Simulation summary

Compound & System & Method & Remark & Result \\
\hline
Si (Fd-3m) substitutionally doped with 1.5×10²¹ cm⁻³ Sb (3.12 at.%) & neutral dopants on a regular lattice, r2SCAN cell of the dopant-free crystal, SOC off & LAK on r²SCAN geometries & the same calculation in HSE06 missed its lab check & Fermi level above the valence band edge 1.449 eV; optical effective mass of the electrons 0.386 m_e; unscreened plasma energy 2.35 eV \\
Si$_3$Ge (P-4m2) doped with phosphorus to 1.5×10²¹ atoms/cm³ (occupying 4.17% of the Si sites) & ordered alloy, periodic array of neutral dopants, site beside 4 Si, at the undoped r2SCAN lattice, site symmetry -42m, no spin-orbit coupling & HSE06 on r²SCAN geometries & this method missed its lab check; another form is close in energy, and other methods may prefer it; the sampled k-points may miss some valleys & Fermi level above the valence band edge 1.438 eV; optical effective mass of the electrons 0.454 m_e; unscreened plasma energy 2.14 eV \\
β-Ga2O3 (C2/m) with Hf on 2.5% of the Ga sites (9.5×10²⁰ cm⁻³) & periodic array of neutral dopants, site beside 6 O, at the undoped r2SCAN lattice, no spin-orbit coupling & HSE06 on r²SCAN geometries & this method missed its lab check & Fermi level above the valence band edge 5.168 eV; rise of the absorption edge 1.031 eV; optical effective mass of the electrons 0.410 m_e; unscreened plasma energy 1.79 eV \\
InGaZnO4 (R3m) with Sn on 11.1% of the Ga sites (1.4×10²¹ cm⁻³) & crystal with Ga and Zn in separate layers, periodic array of neutral dopants, at the undoped r2SCAN lattice, no spin-orbit coupling & HSE06 on r²SCAN geometries & this method missed its lab check & Fermi level above the valence band edge 4.026 eV; rise of the absorption edge 1.043 eV; optical effective mass of the electrons 0.448 m_e; unscreened plasma energy 2.05 eV \\